DFT results

* Co3NiSi8 (space group Pm-3m), Ni 2p3/2 core level: HSE06 binding energy with respect to EF 851.89 eV
* Hf5Ga2C3 (space group R-3m), C 1s core level, reference: graphite, in space group 194: r²SCAN binding energy with respect to EF 281.87 eV, core-level shift -2.53 eV, ΔBE (initial-state contribution) -1.43 eV, final-state screening contribution to the chemical shift -1.10 eV